First-principles data

GGA-PBEsol run on Hf3NbO8 in Amm2, -3% [010] uniaxial strain, lateral dimensions fixed (remark: doubtful) finished: strain-induced change in total energy = 13.13 meV per atom
PET-OMat-S+D3(BJ) (machine-learned potential) run on Sc4InN5 in Immm, +1.5% biaxial strain in the (100) plane, other dimensions held finished: strain-induced change in total energy = 7.585 meV per atom, average in-plane stress (tensile positive) = 6.830 GPa
PET-OMat-S (machine-learned potential) run on FeIr in R-3m, -3% biaxial strain in the (0001) plane finished: strain-induced change in total energy = 52.93 meV per atom, average in-plane stress (tensile positive) = -23.73 GPa
MACE-MPA-0 (machine-learned potential) run on α-Si3N4 in P31c, (0001) plane strained biaxially by -1.5% finished: strain-induced change in total energy = 7.074 meV per atom, average in-plane stress (tensile positive) = -7.127 GPa
SevenNet-l3i5 (machine-learned potential) run on Pt2Pd2GeSi3 in Pm, -2.25% uniaxial strain along [010] finished: strain-induced change in total energy = 1.383 meV per atom, tension-positive uniaxial stress = -1.236 GPa
GGA-PBEsol run on PtPdSe4 in P21/c, (010) biaxial strain, ε∥ = -3%, ε⊥ = 0 finished: strain-induced change in total energy = 15.46 meV per atom, average in-plane stress (tensile positive) = -3.979 GPa
GGA-PBE run on SnP2S6, sheet, in-plane εxx = εyy = +1% finished: strain-induced change in total energy = 0.854 meV per atom, mean in-plane 2D stress (positive = tensile) = 0.471 N/m
DFT-LDA run on LaYO3 in P3m1, +1.5% [0001] uniaxial strain finished: strain-induced change in total energy = 1.180 meV per atom, tension-positive uniaxial stress = 1.768 GPa
PET-OMat-S (machine-learned potential) run on PdSn in Pnma, (100) plane strained biaxially by -2% finished: strain-induced change in total energy = 3.078 meV per atom, average in-plane stress (tensile positive) = -1.342 GPa
GGA-PBEsol run on Ga2AlAs3 in P3m1, (0001) plane strained biaxially by -1.5% finished: strain-induced change in total energy = 5.361 meV per atom, average in-plane stress (tensile positive) = -2.526 GPa
PBE+D3 run on tetragonal AgI, (001) plane strained biaxially by +1.5% finished: strain-induced change in total energy = 0.566 meV per atom, average in-plane stress (tensile positive) = 0.167 GPa
PBE+D3(BJ) run on beta-GaS in P63/mmc, (0001) plane strained biaxially by +1.5% finished: strain-induced change in total energy = 3.922 meV per atom, average in-plane stress (tensile positive) = 1.895 GPa
GGA-PBE run on Ca2FeO3Cl, sheet, in-plane εxx = εyy = -2% (remark: doubtful) finished: strain-induced change in total energy = 8.355 meV per atom
PET-MAD-S 1.6 (machine-learned potential) run on Bi3AsSe6, sheet, uniaxial Δa/a0 = +4.8% at fixed transverse dimensions, with a the shortest lattice vector finished: strain-induced change in total energy = 11.53 meV per atom, 2D uniaxial stress σ (positive in tension) = 2.611 N/m
GGA-PBEsol run on ordered LiGaSe1.5S0.5 in Cm, (001) plane strained biaxially by -1% finished: strain-induced change in total energy = 0.742 meV per atom, average in-plane stress (tensile positive) = -0.526 GPa
GGA-PBEsol run on ordered In0.125Ga0.75Al0.125N in Pm, (010) plane strained biaxially by -0.5% finished: strain-induced change in total energy = 0.671 meV per atom, average in-plane stress (tensile positive) = -1.826 GPa
GGA-PBEsol run on β-CsCl, +1% [110] uniaxial strain finished: strain-induced change in total energy = 0.151 meV per atom, tension-positive uniaxial stress = 0.123 GPa
r2SCAN meta-GGA run on CoNi4Si10 in I4/m, +2% biaxial strain in the (001) plane, other dimensions held (remark: doubtful) finished: strain-induced change in total energy = 11.37 meV per atom
PET-OMat-S (machine-learned potential) run on GeBiSbSe4 in R3m, +1.5% biaxial strain in the (0001) plane, other dimensions held (remark: doubtful: it relaxed to a cell whose proportions differ from the given one's by over 8%) finished: strain-induced change in total energy = 3.110 meV per atom, average in-plane stress (tensile positive) = 1.230 GPa
PET-OMat-S (machine-learned potential) run on Si5C3Ge2 in Cm, +1.2% uniaxial strain along [001] finished: strain-induced change in total energy = 1.285 meV per atom, tension-positive uniaxial stress = 2.419 GPa
GGA-PBE run on ordered Cd0.5Zn0.5Se0.5Te0.5 in P3m1, (0001) plane strained biaxially by -0.5% finished: strain-induced change in total energy = 0.351 meV per atom, average in-plane stress (tensile positive) = -0.377 GPa
MACE-MPA-0 (machine-learned potential) run on CoNiSi4 in R-3m, +1% [11-20] uniaxial strain finished: strain-induced change in total energy = 0.749 meV per atom, tension-positive uniaxial stress = 1.808 GPa
DFT-LDA run on 2H-WSe2, (0001) plane strained biaxially by +3% finished: strain-induced change in total energy = 24.78 meV per atom, average in-plane stress (tensile positive) = 6.671 GPa
PBE+D3 run on MgCdZnO3 in P3m1, +4.5% uniaxial strain along [0001] finished: strain-induced change in total energy = 13.29 meV per atom, tension-positive uniaxial stress = 7.413 GPa